Ca2CrNbO6 (space group Fm-3m); r2SCAN+U shifted to the HSE06 gap; long-wavelength refractive index 2.17; electronic part of the relative permittivity (εel) 4.72; n at 589 nm 2.24; Abbe no. 22; absorption threshold for vertical transitions at α = 1 μm⁻¹ 4.24 eV; theoretical absorption onset relative to the band gap 1.15 eV
Sr2Pt3 (space group Immm); DFT (r2SCAN); density of states at the Fermi level 0.32 per eV per atom
CoNiPt2 (space group P4/mmm); DFT (r2SCAN); interband contribution to ε2 at 3 eV 15; interband contribution to ε2 at 5 eV 5.9
Eu3GdO4Cl4 (space group Pmm2); DFT (r2SCAN); m(Gd) 6.85 Bohr magnetons
Pd8CuAl2 (space group C2/m); DFT (r2SCAN); elastic tensor component C11 260 GPa; elastic tensor component C12 142 GPa; elastic tensor component C13 113 GPa; elastic tensor component C22 224 GPa; elastic tensor component C23 149 GPa; elastic tensor component C33 259 GPa
CuMgPdO4 (space group Imma); hybrid DFT (HSE06); theoretical energy gap 2.20 eV
MnGa (space group R-3m); DFT (r2SCAN); elastic tensor component C11 162 GPa; elastic tensor component C12 46.6 GPa; elastic tensor component C13 46.2 GPa; elastic tensor component C33 143 GPa; elastic tensor component C44 54.7 GPa; elastic tensor component C14 -4.5 GPa
Cs3SbSe4 (space group Pnma); r2SCAN+rVV10; Vzz(Sb) 2.57 ×10²¹ V/m²; η of the EFG at Sb 0.98; unsigned quadrupole coupling constant (QCC) of Sb 33.7 MHz; highest nuclear quadrupole resonance frequency of antimony 8.95 MHz
KMnP (space group P4/nmm); DFT (r2SCAN); mean local plus induced spin moment per Mn atom 4.52 Bohr magnetons
Ti4N3S (space group P63/mmc); DFT (r2SCAN); compression modulus 241 GPa
Sc4PdAgZn2 (space group R-3m); DFT (r2SCAN); lightness (L*) 68; a* (CIELAB colour) 6; color parameter b* 1; chroma C* 6
Zr2TiSnO8 (space group P2); DFT (r2SCAN); average electron effective mass 2.50 mₑ
Cu2MgSiSe2S2 (space group Fmm2); DFT (r2SCAN); hole mass along the a-axis 0.70 mₑ; mh* (∥ c) 1.3 mₑ; m*h,b 1.4 mₑ
Pa5Zr (space group C2/m); DFT (r2SCAN); Vzz(Zr) 1.85 ×10²¹ V/m²; η of the EFG at Zr 0.15; unsigned quadrupole coupling constant (QCC) of Zr 7.89 MHz; highest nuclear quadrupole resonance frequency of zirconium 2.36 MHz
NaGaH3 (space group P21/c); hybrid DFT (HSE06); theoretical energy gap 4.34 eV
Ba3Sr3Sb2P4 (space group P-62m); r2SCAN+rVV10; Vzz(Ba) -6.47 ×10²¹ V/m²; η of the EFG at Ba 0.68; unsigned quadrupole coupling constant (QCC) of Ba 36.9 MHz; highest nuclear quadrupole resonance frequency of barium 19.8 MHz; Vzz(Sr) 2.09 ×10²¹ V/m²; η of the EFG at Sr 0.07
Ba2MgAu4Sn3 (space group P-4m2); DFT (r2SCAN); worst-axis resistivity scaling figure of merit ρ0 × λ 28.1 ×10⁻¹⁶ Ω m²
ZrRhIrIn (space group F-43m); DFT (r2SCAN); real part of the dielectric constant at a wavelength of 633 nm 1.9; Im(ε) at 633 nm 17
Rb2Pt3Se4 (space group Fmmm); hybrid DFT (HSE06); theoretical minimum direct band gap 2.04 eV; theoretical band gap with SOC 1.85 eV; theoretical minimum direct band gap with spin-orbit coupling 2.04 eV
LaCrAl5 (space group P4/mmm); DFT (r2SCAN); real part of the dielectric constant at a wavelength of 633 nm -4.4; Im(ε) at 633 nm 29
C12H18Co3N4O18 (space group P-1); r2SCAN+U+rVV10; hole mass 8° off [01−1] 5.8 mₑ; hole mass 10° off [011] 15 mₑ
HfRh2Au (space group P4/mmm); DFT (r2SCAN); interband contribution to ε2 at 3 eV 28; interband contribution to ε2 at 5 eV 10
TlLaSe2 (space group P63/mmc); r2SCAN+rVV10; volume 31.8 Å^3/atom
TlHSeO3 (space group P-1); DFT (r2SCAN); Vzz(Se) -38.1 ×10²¹ V/m²; η of the EFG at Se 0.45